formula; system; theory; remark; result
HfO2 (amorphous, 6.7 surface OH per nm²); "Cl atom (bonded to In; accepting an H bond from O; one of 2 alike) of intact adsorbed InCl3, coverage = 0.84/nm2"; HSE06 ΔSCF on r²SCAN+rVV10 geometries; "not checked against measurements; one small patch, and a learned potential made the glass"; EB(Cl 2p3/2) − EB(Cl 2p3/2, Cl bonded to In in InCl3 gas) -2.72 eV
single indium vacancy near the interface of fully strained In0.5Ga0.5As on (001)-oriented InP; 8.1 Å into the In0.5Ga0.5As from interface 1, at a site bonded to 4 As, Fermi level at the VBM of In0.5Ga0.5As, against tetragonal In; DFT-HSE06; "one site in one model; the defect moves or rebonds away from this site; a hybrid's energy for a metal is a doubtful reference; not checked against measurements"; "E_f (q = +3) 2.77 eV; E_f (q = +2) 3.04 eV; E_f (q = 0) 3.63 eV"